ε-InSe (P-6m2) (-3% biaxial strain in the (0001) plane) was studied in PBE+D3(BJ), where its strain normal to the (0001) plane equals 2.155 %.
CaMg (Imma) was studied in MS2, where its calculated band gap equals 0.0 eV.
Within AM05, tetragonal MnRuCo2Pt2Ni2 (P4/mmm) is found to have a density of states within about 0.4 eV of the Fermi level of 1.194 states/eV per atom, a spin polarisation near the Fermi level of -7.09 % and a largest spin moment on one atom of 3.424 μB.
Within DFT (PBE), rhombohedral RhCo3Si4 (R3) (+0.8% biaxial strain in the (0001) plane) is found to have a lattice constant a of 6.420 Å, a lattice constant c of 7.812 Å, a density of 7.003 g/cm³, a mean distance to the nearest neighbour of 2.345 Å, a shortest distance from Rh to its first shell of neighbours of 2.410 Å and a longest distance from Rh to its first shell of neighbours of 2.804 Å.
Within DFT (PBE), trigonal Nb4CS3 (P3m1) is found to have a density of states within about 0.4 eV of the Fermi level of 0.648 states/eV per atom.
Within MACE-MPA-0 (machine-learned potential), rhombohedral Li2PtPdZn4 (R-3m) (-3% uniaxial strain along [11-20], other dimensions held) is found to have an energy relative to the unstrained cell of 6.539 meV/atom and a uniaxial stress, positive in tension of -5.043 GPa.
CoCd2TeO6 (Fm-3m) (on the lattice of CoPb2TeO6) was studied in DFT (PBE), where its magnetic moment equals 0.3 μB/atom.
tetragonal MnCu3N (P4/mmm) was studied in SevenNet-l3i5 (machine-learned potential) (remark: not the ground state), where its volume equals 11 Å³/atom.